First-principles data

Na7Bi2Nb5O21 in R3 by DFT (r2SCAN) -> rigidity modulus 39 GPa, tensile modulus 100 GPa
NaGaSi2O6 in P43212, interstitial Na by DFT (r2SCAN) -> binding energy of an extra sodium atom to the host lattice -0.88 eV, effective volume of one added sodium atom 22.1 Å^3, voltage on addition of one Na atom -0.88 V, change in total magnetic moment of the cell on adding one Na atom 0.00 μ_B, insertion voltage of the first Na atom -0.88 V
LiBa2WO6 in Fm-3m by DFT (r2SCAN) -> max. atomic moment 0.17 μ_B, magnetization 0.08 T, E(lowest non-FM order) − E(FM) 10 meV per magnetic atom
MgSiB3 in P-3m1 by r2SCAN+rVV10 -> formation energy from the elements -0.01 eV per atom
Sr3Pu2O7 in Cmc21 by r2SCAN+rVV10 -> cell volume per atom 16.2 Å^3/atom
Hf4Os5Si in P4/mmm, element: Si by DFT (r2SCAN) -> specific surface energy of the easiest face in its most favourable termination 1.96 J/m2, work function of the most stable termination of the lowest-energy surface 3.24 eV, plan-view Si share of the lowest-surface-energy plane 39 %
CoGaO3 in C2/m by hybrid DFT (HSE06) -> computed minimum direct energy gap 3.61 eV
Rb8K6Si4Te3F24 in R-3m by DFT (r2SCAN) -> D_calc 3.08 g/cm3, cohesive energy (E_coh) 4.26 eV per atom
NaCu4Zn5Sn2 in P4/mbm by DFT (r2SCAN) -> formation energy from the elements -0.06 eV per atom
Zr2Al5Ge in Cmmm, (110) surface plane by DFT (r2SCAN) -> γ_surf 1.46 J/m2
PbSiF6 in R-3m by r2SCAN+rVV10 -> bulk modulus 81 GPa
orthorhombic BeSiN2 in Pna21 by r2SCANh -> computed band gap E_g 6.55 eV
In14CrGe6S28 in P-1 by harmonic phonons (r2SCAN, with PBEsol+U's Born charges) -> lowest Γ-point optical phonon frequency (r2SCAN, negative if imaginary) 26 cm-1, maximum Γ-point phonon frequency ω_max (r²SCAN, no non-analytic term correction) 337 cm-1, minimum r2SCAN phonon frequency at cell-doubling zone-boundary points (negative if imaginary) 21 cm-1, frequency of the leading phonon instability in r²SCAN (negative, 0 if no mode is unstable) 0 cm-1, ω_max (r2SCAN) 343 cm-1, avg. phonon freq. (DFT, r2SCAN) 176 cm-1
Y3Pt4 in R-3, (10-10) surface by DFT (r2SCAN) -> workfunction 3.28 eV
CuAsO2 in Pbcm by hybrid DFT (HSE06) -> computed minimum direct energy gap 3.14 eV, computed band gap with SOC 2.93 eV
Na4Mg2Sn6B9N9Se16 in P3m1 by r2SCAN+rVV10 -> computed band gap E_g 0.10 eV